Simulation summary

tetragonal NaBHfO4 (#82) / HISS / Debye temperature from elastic constants 361.5 K
Hf3NbN4 (Pmm2) / DFT (PBEsol) / Debye temperature from elastic constants 533.4 K
orthorhombic Sc2Al3N5 (#44) / DFT (PBEsol) / Debye temperature from elastic constants 653.2 K
CsKS2 (Imm2) / DFT (PBEsol) / Debye temperature from elastic constants 127.7 K
orthorhombic V3MoSi2Ge2 (#25) / DFT (PBEsol) / Debye temperature from elastic constants 380.4 K
monoclinic CsRb2InCl4 (#10) / PET-OMat-S (machine-learned potential) / Debye temperature from elastic constants 147.5 K
NaLiSn2F6 (R3) / HISS+SOC (remark: doubtful) / Debye temperature from elastic constants 162.8 K
monoclinic NbTiMo2Si4 (#6) / DFT (PBEsol) / Debye temperature from elastic constants 557.7 K